DFT (r2SCAN) run on Zn3BeS4 in I-42m, temperature: 300, grain: 20 finished: c-axis lattice thermal conductivity at 300 K from the Boltzmann transport equation with r2SCAN = 19.57 W/m-K
r2SCAN+rVV10 run on RaCaF4 in Cmc21 finished: density = 5.26 g/cm³, energy relative to competing phases = 58 meV per atom, cohesive energy of the solid = 5.36 eV/atom
DFT (r2SCAN) run on Ti3SnO8 in Immm finished: shear modulus = 110 GPa, Young's modulus of elasticity = 285 GPa
hybrid DFT (HSE06) run on Na2GeS3 in P21/c finished: computed minimum vertical gap between the valence and conduction bands = 3.65 eV, computed E_gap with SO coupling = 3.65 eV